## amorphous Ta2O5 surface with an OH density of 4.7 nm⁻², reaction OH* + EtOH → OEt* + H2O (EtOH = ethanol), supercell area 1.27 nm², p_gas = 10 Pa
transition-state theory on HSE06-D3(BJ)//r2SCAN+rVV10 results
remark: r2SCAN+rVV10 missed its lab check on sticking probabilities; one patch of a glass that a learned potential made; the slab has a lower form
log10 of the net rate per site in s⁻¹, ignoring competing reactions (150 °C): 4.3
log10 of the net rate per site in s⁻¹, ignoring competing reactions (250 °C): 3.7
log10 of the net rate per site in s⁻¹, ignoring competing reactions (350 °C): 3.1
log10 of the net rate per site in s⁻¹, ignoring competing reactions (450 °C): 2.7

## Ni(cyclo[CCHCHCHCH])(NO)* dissociation to Ni(NO)* + cyclo[CCHCHCHCH]* over the Al/Ni-terminated (110) facet of NiAl
RPBE//rev-vdW-DF2 results
remark: this method puts whole depositions too far uphill
reaction energy (each species adsorbed separately): 0.47 eV

## OH-terminated amorphous SiO2 (4.1 OH nm⁻²), etch step (*O)2Si(OH)2 + H2O(g) + H2O(g) → (*O)Si(OH)3 + *OH + H2O(g) (H2O breaking the Si-O back bond, with a second H2O as the proton's relay; once the site has reacted with 1 H2O), initial d(Si-O) = 1.61, 1.63, 1.63, 1.63 Å at the reacting Si, 1.63 Å bond broken, cell area 1.45 nm²
transition-state theory on HSE06-D3(BJ)//r2SCAN+rVV10 results
remark: r2SCAN+rVV10 missed its lab check on barriers; a barrierless path may exist; one patch of a glass that a learned potential made; one site of one small amorphous model; the surface is metastable, as it has a lower form
log10 of the rate constant of crossing the barrier in s⁻¹ (from the adsorbed state, 25 °C): -13.0
log10 of the rate constant of crossing the barrier in s⁻¹ (from the adsorbed state, 250 °C): -2.1
log10 of the rate constant of crossing the barrier in s⁻¹ (from the adsorbed state, 600 °C): 3.6

## bare RuAl(110), surface Ru atom (bonded to 6 Al and 4 Ru, and to C and Al of the adsorbate; 0.1 Å above the adsorbate-free surface's top heavy atom) beside reacted AlMe2(OiPr) (split into C4H10AlO (on Al and Ru) and CH3 (on Ru)), coverage 1.00 per nm²
r2SCAN+rVV10 results
remark: other products may be lower
shortest bond length Ru-Al: 2.54 Å
longest bond length Ru-Al: 2.73 Å
shortest bond length Ru-Ru: 2.81 Å
longest bond length Ru-Ru: 3.12 Å
bond length Ru-C (to the adsorbate): 2.19 Å
bond length Ru-Al (to the adsorbate): 2.53 Å

## Si3H8(a) → SiH3SiH2SiH2(a) + H(a) on the Si-terminated (110) face of Mo5Si3
RPBE//rev-vdW-DF2 results
remark: it probably has a faster way to split; no saddle, as the path falls straight to the products; a reactant or product has no intact minimum; further bonds break past the saddle
energy of the proposed path's top relative to the gas-phase reactant: -0.59 eV

## cleavage of the NbCl3–F bond in gas-phase NbFCl3
B2GP-PLYP-D3(BJ)//ωB97X-D3(BJ) results
remark: not checked against measurements
bond dissociation energy at 0 K: 5.60 eV

## reaction Mo(N(CH3)2)4(g) + 4 H2O2(g) → Mo(s) + 8 CO(g) + 16 H2(g) + 2 N2(g)
rev-vdW-DF2 results
remark: this method missed its lab check, putting depositions too far uphill
electronic reaction energy: 2.42 eV
reaction free energy with each gas at 1 bar (200 °C): -14.54 eV
reaction free energy with each gas at 1 bar (300 °C): -17.31 eV
reaction free energy with each gas at 1 bar (400 °C): -20.09 eV

## Et2O adsorbed on bare Cu(111), molecular adsorption, coverage 1.14 nm⁻²
r2SCAN+rVV10 results
remark: this method missed its lab check
adsorption energy (negative if bound): -0.72 eV

## m-HfO2, Br replacing O (Br_O), ground-state configuration in each charge state
HSE results
remark: not checked against measurements
change in formation energy at a hydrostatic volume change of -1.5% (charge +3, Fermi level at the valence band top): 216 meV
change in formation energy at a hydrostatic volume change of +1.5% (charge +3, Fermi level at the valence band top): -269 meV
change in formation energy at -2% biaxial strain in the (001) plane (charge +3, Fermi level at the valence band top): 317 meV
change in formation energy at +2% biaxial strain in the (001) plane (charge +3, Fermi level at the valence band top): -477 meV
change in formation energy at -1% strain under uniaxial stress along [100] (charge +3, Fermi level at the valence band top): 18 meV
change in formation energy at +1% strain under uniaxial stress along [100] (charge +3, Fermi level at the valence band top): -30 meV

## Si-I, interstitial Ar atom (Ar_i), electrically neutral
r2SCAN + T-matrix and Boltzmann transport results
remark: this method missed its lab check
threshold defect concentration (lowering the lattice thermal conductivity at 300 K by 10%): 7.1e+18 cm⁻³
threshold defect concentration (lowering the lattice thermal conductivity at 300 K by 50%): 1.2e+20 cm⁻³

## GaInO4Zn (space group P2/m, no. 10), N–vacancy complex (N_O–v_O), Ga and Zn ordered in rows, charge -1, C1 symmetry, local vibrational mode: the only one, mainly a stretch of Ga-N
r²SCAN results
remark: its lab check passed, but had no case like this
harmonic wavenumber: 759 cm-1
harmonic wavenumber (¹⁵N in place of ¹⁴N at the defect's N): 738 cm-1

## bare ruthenium(0001), reaction Ru(tmm)(CO)3 → C7H5O3Ru* + H* (by C-H scission; Ru(tmm)(CO)3 = tricarbonyl(trimethylenemethane)ruthenium) at a full inhibitor layer of benzenethiol (bound by PhSH → C6H5* + S* + ½ H2; 1.9 per nm²), supercell area 1.57 nm², p_gas = 10 Pa
transition-state theory on rev-vdW-DF2//r2SCAN+rVV10 results
remark: not checked against measurements; the inhibitors move aside, over an unknown barrier; with estimated vibrations
log10 of the rate constant of the reaction from the adsorbed state in s⁻¹ (250 °C): -2.9

## carbon-doped oxide (SiCOH) with one CH3 per Si (amorphous Si22C22O33H66 model), reaction Si-CH3 + NH3 → Si-NH2 + CH4 of one molecule with one Si-CH3 bond, typical-bond average, N = 2
r2SCAN on r2SCAN+rVV10 geometries results
remark: barely checked against measurements; the glass is a bond-switching model; probably about 0.2 eV too low, to judge by coupled cluster on molecules; the molecule may have easier ways to react; at some sites it includes the molecule's move from another atom, where it may react more easily
activation barrier (from the molecule's lowest state beside the bond): 2.04 eV

## one tin atom on free-standing monolayer 1H-WS2 with a vacancy of one tungsten and three of its sulfur neighbours (cut from the upper face)
rev-vdW-DF2 on r2SCAN+rVV10 geometries results
remark: not checked against measurements; leaving the opening costs more
barrier to pass through the sheet from where it lands (from above): 0.81 eV
barrier to pass through the sheet from where it lands (from below): 0.99 eV

## N on O's site in amorphous In-Ga-Zn oxide (In:Ga:Zn = 2:1:3), charge +1, as N bonded to an O, with O bonded to Ga at 1.87 Å, In at 2.21 Å, and N bonded to Ga at 1.89 Å, Zn at 1.95 Å
r²SCAN results
remark: a learned potential made the glass
O-N bond length: 1.541 Å
highest harmonic wavenumber of the defect's atoms, with the host held: 752 cm-1
Bader charge of that O: -0.93 e
Bader charge of that N: -0.90 e

## 4H-CSi, F replacing C (F_C), C site with quasi-cubic stacking, spin magnetic moments of 1 μB in the 0 charge state and 0 μB in the -1 charge state, with the -1 state in a metastable atomic configuration
HSE results
transition level above valence band (0/-1): 3.11 eV
transition level below conduction band (0/-1): 0.03 eV

## Ga–As bond cleavage in Ga(OH)2(H2O)-AsH2 (a cluster model of GaAs) by H3PO4 in aqueous solution, 3 added explicit waters, c(etchant) = 1 mol/L, via initial addition of the new group to the metal
ωB97M-V/SMD//B3LYP-D4 results
remark: this method missed its lab check; includes the metal's uptake of water; the metal may hold too few waters
electronic energy of the product complex relative to the separated reactants: -79.9 kJ/mol

## the gas-phase reaction Ru(iPr-amd)2 + H2O → Ru(OH)(iPr-amd) + HiPr-amd, iPr-amd: N,N'-diisopropylacetamidinato
transition-state theory on ωB97M-V//PBE0-D3(BJ) results
remark: not checked against measurements; the saddle lies below the separated products; the barrier from the reactants' complex may be much higher
log10 of the rate per molecule in s⁻¹ under 100 Pa of the co-reactant (200 °C): -1.8
log10 of the rate per molecule in s⁻¹ under 100 Pa of the co-reactant (300 °C): 0.3
log10 of the rate per molecule in s⁻¹ under 100 Pa of the co-reactant (400 °C): 1.7

## B2CoMo2 (space group Immm, no. 71), J ⟂ [100] within the (010) surface plane, single crystal, Fuchs-Sondheimer-type diffuse surfaces with p = 0
r2SCAN + a Boltzmann size-effect model results
remark: not checked against measurements; its bulk resistivity comes from a calculation that missed its lab check
square-wire resistivity at 295 K (5 nm wide): 57.5 μΩ cm
square-wire resistivity at 295 K (10 nm wide): 41.4 μΩ cm
square-wire resistivity at 295 K (20 nm wide): 33.8 μΩ cm

## gas-phase dissociation Mg(OMe) → Mg + OCH3
r2SCAN-D4//ωB97X-D3(BJ) results
remark: not checked against measurements
bond dissociation energy at 0 K: 2.57 eV

## amorphous Al2O3 surface with an OH density of 7.2 nm⁻², reaction O-[C3H9Si]* + AlMe2(OiPr) → O-AlMe(OiPr)* + [C3H9Si]Me (AlMe2(OiPr) = isopropoxodimethylaluminium) at a full inhibitor layer of (dimethylamino)trimethylsilane (bound by SiMe3(NMe2) + H* → SiC3H9* + C2H7N; 2.7 per nm²), less one molecule per cell,, 1.11 nm² of surface per supercell
HSE06-D3(BJ)//r2SCAN+rVV10 results
remark: not checked against measurements; a higher saddle may lie on the way; one patch of a glass that a learned potential made; the slab has a lower form
transition-state energy (relative to the separated reactants): -0.44 eV
activation barrier (from the adsorbed state): 1.97 eV

## isolated neutral Fe–In atom pair, lowest state found, E(AB) − E(A) − E(B)
scalar-relativistic PBE0 results
remark: not checked against measurements
interaction energy (0.3 Å apart): 8105.9 eV
interaction energy (0.35 Å apart): 5459.3 eV
interaction energy (0.4 Å apart): 3806.7 eV
interaction energy (0.45 Å apart): 2746.5 eV
interaction energy (0.5 Å apart): 2010.7 eV
interaction energy (0.6 Å apart): 1065.5 eV

## a free-standing (0001) film of 6 cation layers cut from wurtzite (P63mc) AlN, 2×2 cell, with 2 × (OH⁻ added on the positive face and H⁺ added on the negative face) per 33 Å² cell
r2SCAN+rVV10 results
remark: not checked against measurements
change from the bulk in the spacing between cation layers 1 and 2 (counted from the polarization's positive face): 2.7 %
change from the bulk in the spacing between cation layers 2 and 3 (counted from the polarization's positive face): -2.1 %
change from the bulk in the spacing between cation layers 3 and 4 (counted from the polarization's positive face): -1.7 %
change from the bulk in the spacing between cation layers 4 and 5 (counted from the polarization's positive face): -1.6 %
change from the bulk in the spacing between cation layers 5 and 6 (counted from the polarization's positive face): -2.1 %

## gaseous S(OH)(OEt), name: ethoxo(hydroxo)sulfur
ωB97M-V without VV10//ωB97X-D3(BJ) results
remark: not checked against measurements
mean static electronic polarizability: 8.62 Å³